DFT results

PBE predicts that PtMgSe2 in C2/m has a mean distance from the Mg site to its 2 nearest neighbours of 2.820 Å.